DFT results

the reaction Mo(CH2CHCH2)Cp(CO)2* → MoCp(CO)2* + CH2CHCH2* on Mo(111) was studied in rev-vdW-DF2 (remark: this method puts whole depositions too far uphill), where its energy change of the surface reaction, each species adsorbed on its own equals -0.61 eV.

the reaction N2H4* → 2 NH2* on Ru(0001) precovered with 1.3 chd per nm² (1.59 nm² cell, chd: 1,3-cyclohexadiene) was studied in optB88-vdW//rev-vdW-DF2 (remark: not checked against measurements; the search may have missed a lower arrangement of the layer), where its energy change of the surface reaction, each species adsorbed on its own equals -1.82 eV.

Within RPBE//rev-vdW-DF2, the reaction Co(EtCp)2* + O* → Co(EtCp)* + cyclo[C(CH2CH3)(O)CHCHCHCH]* on Co(0001) (remark: this method puts whole depositions too far uphill) is found to have an energy change of the surface reaction, each species adsorbed on its own of 0.16 eV.

the reaction CH3CHCH2* → CH3CHCH* + H* on Al/Ru-terminated RuAl(110) was studied in optB88-vdW//rev-vdW-DF2 (remark: not checked against measurements), where its energy change of the surface reaction, each species adsorbed on its own equals -0.17 eV.

Within r2SCAN+rVV10//rev-vdW-DF2, the reaction Co(tmeda)* → Co(CH3N(CH2)CH2CH2N(CH3)CH3)* + H* on Co/Si-terminated CoSi2(110) (tmeda: tetramethylethylenediamine) (remark: this method puts whole depositions too far uphill) is found to have an energy change of the surface reaction, each species adsorbed on its own of -0.25 eV.

SiClI2* → SiClI* + I* on the Sc/Si-terminated ScSi(010) surface (lattice constants c < a < b) was studied in RPBE//rev-vdW-DF2 (remark: not checked against measurements), where its energy change of the surface reaction, each species adsorbed on its own equals -1.14 eV.

Within PBE0-D3(BJ) on r2SCAN+rVV10 geometries, the reaction Si-OH + HBr → Si-Br + H2O of one molecule with one Si-OH bond in SiO2 (amorphous, Si:OH = 6:1, model formula Si36O75H6) (average of 3 typical bonds) (remark: the same calculation in r2SCAN+rVV10 missed its lab check on reaction energies; the glass is a bond-switching model; at some sites it includes a lasting rearrangement of the glass) is found to have an energy change on reaction (starting from the free gas and the empty glass, by-product lost to the gas phase, negative if energetically favoured) of 0.42 eV.

The reaction GeH3* + H* → GeH2* + H2(g) (elimination from an adsorbed fragment; the group's H leaves with the other site's H) at two bonded surface atoms (Ge-GeH3 and Ge-H) on otherwise H-saturated Ge(110) (A = 1.36 nm² per surface cell) was studied in r2SCAN+rVV10 (remark: not checked against measurements), where its reaction energy to the separated products at the best site found equals 1.46 eV.

the reaction CFO* → CO* + F* on Ir(100) was studied in rev-vdW-DF2 (remark: not checked against measurements), where its energy change of the surface reaction, each species adsorbed on its own equals -0.74 eV.

Within RPBE//r2SCAN+rVV10, the reaction O-H* + O-GeH3* → (O)2GeH2* + H2 (later ligand exchange; following O-H* + Ge2H6 → O-GeH3* + GeH4; the grafted Ge is bonded to one O of the surface; GeH3 = germyl) on amorphous SiO2 with 4.1 OH per nm² (1.45 nm² cell) (remark: not checked against measurements; one patch of a glass that a learned potential made) is found to have a reaction energy to the separated products at the best site found of 0.08 eV.

The reaction Si-C + HCl → Si-Cl + H-C of one molecule with one Si-C bond in hydrogenated amorphous SiC with 42 atomic percent hydrogen (simulated as Si40C44H60) (for cleavage of one typical Si–C bond of length 1.92 Å, Si center bound to 4 C, departing C bound to 2 H and 2 Si, angles at C of 103°, 109° and 120° to the bond) was studied in r2SCAN+rVV10 (remark: this method missed its lab check on reaction energies; the glass is a bond-switching model), where its energy of the product minus that of the free molecule plus the empty glass equals 1.68 eV.

Within r2SCAN+rVV10, the reaction Ge-S + HCl → Ge-Cl + H-S of one molecule with one Ge-S bond in amorphous GeS2 (at one 2.15 Å bond picked for a low transition state, with the attacked Ge bonded to 3 S, and the leaving S to 2 Ge at an angle of 105° to the bond) (remark: this method missed its lab check on reaction energies; a learned potential made the glass; other bonds change too; the molecule splits at another bond first; includes a settling of the glass itself) is found to have an energy of the product minus that of the free molecule plus the empty glass of -1.24 eV.